First-principles data

Cs2PdH2 in I4/mmm, Rb substituting for Cs, 1 in 10
functional: B3LYP
theoretical largest spacing between adjacent energy levels near the Fermi level: 2.417 eV
theoretical energy gap between occupied and unoccupied states: 2.417 eV

MgCuAs in Pnma, neutral V_Mg (8-fold site), 48-atom cell
functional: HSE06 hybrid DFT
theoretical largest spacing between adjacent energy levels near the Fermi level: 0.305 eV
theoretical energy gap between occupied and unoccupied states: 0.000 eV

Ga2AlAs3 in C2, Si_As (site 2 of 3), 1 in 24
functional: HSE06 hybrid DFT
theoretical largest spacing between adjacent energy levels near the Fermi level: 1.594 eV
theoretical energy gap between occupied and unoccupied states: 0.000 eV

BaH5O3Br in P4/nmm
functional: TASK
theoretical largest spacing between adjacent energy levels near the Fermi level: 7.054 eV
theoretical energy gap between occupied and unoccupied states: 7.054 eV